| Formula | Symmetry | Method | Result |
|---|---|---|---|
| LaAu5Zn | I-4m2 | r²SCAN | volume 19.6 Å³/atom |
| Sr2PdGa | Amm2 | r²SCAN+rVV10 | density 5.01 g/cm³; energy above competing phases 22 meV/atom; cohesive energy 3.39 eV/atom; states at Fermi level 0.60 per eV per atom |